crystal, symmetry, system, functional, volume [Å3/atom]
Ba4Ca4Ga3Sn, P1, -, r2SCAN meta-GGA, 37.0
CdHgS2, I-42d, -, PET-OMAD-S (machine-learned potential), 25.0
Hf2CoN, Cmcm, -, DFT (PBEsol), 13.5
Ni2AuCd, P4/mmm, uniaxially strained by +1% along [100], r2SCAN meta-GGA, 14.2